crystal & symmetry & functional & result \\
\hline
monoclinic In2Tl3I5 & No. 12 & PBEsol & lowest zone-centre optic mode frequency (negative when imaginary) 26.12 cm-1 \\
PtPd2Li & P4/mmm & HSE06 & bulk modulus B 145 GPa \\
trigonal Ga2Cu2ScCa & No. 164 & N12 & formation energy per atom -0.42 eV atom⁻¹ \\
tetragonal ZnBa2Te2F2 & No. 115 & AM05 & mean electronic dielectric constant ε∞ 5.852; directionally averaged long-wavelength refractive index 2.419 \\